Calculated properties

- glassy GeSe, reaction Ge-Ge + HCl → Ge-Cl + H-Ge of one molecule with one Ge-Ge bond, at one representative 2.47 Å bond, attacked Ge coordinated to 2 Se and 2 Ge, leaving Ge coordinated to 2 Se and 2 Ge at 91°, 102° and 151° to that bond: r2SCAN+rVV10 (remark: a learned potential made the glass; the highest of 2 saddles; a higher saddle may lie on the way) theoretical gamma-point energy gap of the simulation cell at the TS geometry 0.92 eV
- glassy InGaZnO<sub>4</sub>, reaction Ga-O + NH3 → Ga-NH2 + H-O of one molecule with one Ga-O bond, at one typical 1.84 Å bond of the attacked GaO4 unit, leaving O shared by 2 Ga and 1 Zn, its other bonds at 111° and 113° to this one: PBE0-D3(BJ) on r2SCAN+rVV10 geometries (remark: a learned potential made the glass; the attacked bond doesn't fully break) theoretical gamma-point energy gap of the simulation cell at the TS geometry 2.83 eV, theoretical Γ–Γ gap of the periodic cell in the product configuration 2.91 eV
- amorphous silicon oxycarbide with 9% C and no H (modelled as Si42C10O64), reaction Si-C + HBr → Si-Br + H-C of one molecule with one Si-C bond, at one 1.85 Å bond picked as typical, with the attacked Si bonded to 3 O and 1 C, and the leaving C to 4 Si at angles of 106°, 114° and 122° to the bond: PBE0-D3(BJ) on r2SCAN+rVV10 geometries (remark: the glass is a bond-switching model; the highest of 3 saddles; a higher saddle may lie on the way; the search may have missed a lower form) theoretical gamma-point energy gap of the simulation cell at the TS geometry 3.96 eV